Computed values

1. monoclinic strontium stannate (C2/c): r2SCAN meta-GGA energy spacing of the two uppermost valence bands 0.01 eV